Simulation summary

Formula & Symmetry & Functional & Result \\
\hline
ThNi2B2C & I4/mmm & r²SCAN & elastic constant C11 316 GPa; elastic constant C12 158 GPa; elastic constant C13 164 GPa; elastic constant C33 233 GPa; elastic constant C44 64.0 GPa; elastic constant C66 126 GPa \\
Sc-Mg-Cu-Ga compound Sc4MgCuGa2 & R-3m & r²SCAN & density of states at the Fermi level 0.68 per eV per atom \\
Sr-In compound SrIn2 & P63/mmc & r²SCAN & ΔH_f -0.6 eV atom⁻¹ \\
K-Au-Bi compound K3Au3Bi2 & R-3m & r2SCAN+rVV10 shifted to the HSE06 gap & computed absorption edge offset above E_g 0.03 eV; direct optical absorption onset E_onset at 10 μm⁻¹ 1.79 eV; direct-transition absorption coefficient α(589 nm) 40 per μm; theoretical maximum power conversion efficiency of a 0.5 μm thick solar cell from direct absorption 31.9 % \\
Na3Cu3Sb2 & R-3m & r²SCAN & ΔH_f -0.3 eV atom⁻¹ \\
copper scandium indium oxide Cu2ScInO4 & P-3m1 & r²SCAN & average Cu Bader charge 0.58 e; average Sc Bader charge 2.10 e; average In Bader charge 1.96 e; average O Bader charge -1.30 e \\
strontium cerium plutonium oxide Sr2CePuO6 & P21/c & r2SCAN+U & formation energy relative to the convex hull 26 meV/atom; ρ_calc 6.87 g/cm3 \\
Pd-Cu-Ag compound Pd2CuAg & P4/mmm & r²SCAN & bulk modulus B_0 154 GPa \\